Computed values

Zr2NiP [P21/m], r2SCAN structure, axes b < a < c | r2SCAN+SOC + Boltzmann transport with a constant mean free path (remark: the same calculation in r2SCAN missed its lab check; so anisotropic that a polycrystal's value can lie far from the mean) | 295 K ordinary Hall coeff. (low field, avg. over directions, − for electrons, + for holes) 0.200 ×10⁻¹⁰ m³/C
LaNiGa2 [Cmmm], r2SCAN structure, axes a < c < b | r2SCAN + Boltzmann transport with a constant mean free path (remark: this method missed its lab check; the bands' parts of the mean Hall coefficient nearly cancel, so unequal scattering could change even its sign; so anisotropic that a polycrystal's value can lie far from the mean) | weak-field ordinary Hall coefficient at 295 K with the magnetic field along the a axis -0.480 ×10⁻¹⁰ m³/C | ordinary Hall coefficient for B ∥ b and ωcτ ≪ 1 at 295 K (RH < 0 for electrons) 0.011 ×10⁻¹⁰ m³/C | weak-field ordinary Hall constant at 295 K for a c-axis field (positive if hole-like) 3.20 ×10⁻¹⁰ m³/C | 295 K ordinary Hall coeff. (low field, avg. over directions, − for electrons, + for holes) 0.910 ×10⁻¹⁰ m³/C
Pt2Sn3 [P63/mmc], r2SCAN structure | PBEsol + Boltzmann transport with a constant relaxation time (remark: the same calculation in r2SCAN missed its lab check on Hall coefficients for a constant mean free path; so anisotropic that a polycrystal's value can lie far from the mean) | weak-field ordinary Hall coefficient at 295 K with the magnetic field along the a axis 2.02 ×10⁻¹⁰ m³/C | weak-field ordinary Hall constant at 295 K for a c-axis field (positive if hole-like) 1.02 ×10⁻¹⁰ m³/C | 295 K ordinary Hall coeff. (low field, avg. over directions, − for electrons, + for holes) 1.69 ×10⁻¹⁰ m³/C
MoSi2-type Au2Al [I4/mmm], r2SCAN structure | r2SCAN + Boltzmann transport with a constant relaxation time (remark: this method missed its lab check on Hall coefficients for a constant mean free path; the lattice has imaginary phonons at 295 K in one or more functionals) | weak-field ordinary Hall coefficient at 295 K with the magnetic field along the a axis 0.634 ×10⁻¹⁰ m³/C | weak-field ordinary Hall constant at 295 K for a c-axis field (positive if hole-like) 0.344 ×10⁻¹⁰ m³/C | 295 K ordinary Hall coeff. (low field, avg. over directions, − for electrons, + for holes) 0.537 ×10⁻¹⁰ m³/C